{"formula": "Sn2Ge3Se4Te", "sg": "No. 8", "xc": "PET-MAD-S 1.6 (machine-learned potential)", "Hill-averaged shear modulus GH [GPa]": 17.72, "Young's modulus (Voigt–Reuss–Hill average) [GPa]": 44.06, "Voigt-Reuss-Hill Poisson ratio ν_VRH": 0.243, "speed of sound (longitudinal, polycrystalline) [km s⁻¹]": 3.054, "transverse sound velocity vt of the polycrystalline aggregate [km s⁻¹]": 1.779, "Debye temperature (elastic) [K]": 196.7}